First-principles data

Compound, Space group, Method, Remark, Result
ZrNbN2, P-6, PET-MAD-S 1.6 (machine-learned potential), without LO-TO splitting, highest Γ-point phonon frequency 675 cm^-1
tetragonal AgAlPd₂, P4/mmm, PBEsol, -, formation energy from the elements -0.61 eV atom⁻¹